DFT results

Calculations on a surface Mg atom (bonded to 5 O, and to N of the adsorbate; 0.3 Å above the adsorbate-free surface's top heavy atom) beside the adsorbed product of the step SiMe3(NMe2) → SiMe3* + NMe2* on pristine MgO(100) (adsorption density 0.71 nm⁻²) with PBEsol ΔSCF on r2SCAN+rVV10 geometries (remark: its lab check passed, but had no case like this; its calibration, in a metal, may not carry over; the product may have lower forms) yield a Mg 2p3/2 core ionization energy (relative to the vacuum level of the surface with no adsorbate, calibrated using one experimental peak) of 53.06 eV.
With HSE06 ΔSCF on r2SCAN+rVV10 geometries, we obtain for a Mg atom (bonded to 7 C, and to O of the surface) of intact adsorbed MgCp2 on α-cristobalite SiO2(101) with 4.9 single silanols per nm² (coverage 0.61 per nm²) (remark: its lab check passed, but had no case like this; partly dissociated, with a bond stretched by over 18%; its calibration, in a metal, may not carry over) a Mg 2p3/2 core ionization energy (relative to the vacuum level of the surface with no adsorbate, calibrated using one experimental peak) of 56.45 eV.
With PBEsol ΔSCF on r2SCAN+rVV10 geometries, we obtain for a Mg atom (bonded to 6 C, and to 2 N of the surface) of intact adsorbed MgCp2 on amorphous Si3N4 with 4.3 NH2 and 4.3 NH per nm² (coverage 0.86 per nm²) (remark: its lab check passed, but had no case like this; one small patch, and a learned potential made the glass; the surface is metastable, as it has a lower form; partly dissociated, with a bond stretched by over 18%; its calibration, in a metal, may not carry over) a Mg 2p3/2 core ionization energy (relative to the vacuum level of the surface with no adsorbate, calibrated using one experimental peak) of 54.01 eV.
Calculations on a Mg atom (bonded to 5 C, and to 2 O of the surface) of intact adsorbed MgCp2 on (0001)-oriented α-Al2O3 with its surface hydroxylated to 15.3 bridging OH per nm² (adsorption density 0.73 nm⁻²) with PBEsol ΔSCF on r2SCAN+rVV10 geometries (remark: its lab check passed, but had no case like this; partly dissociated, with a bond stretched by over 18%; its calibration, in a metal, may not carry over) yield a Mg 2p3/2 core ionization energy (relative to the vacuum level of the surface with no adsorbate, calibrated using one experimental peak) of 54.94 eV.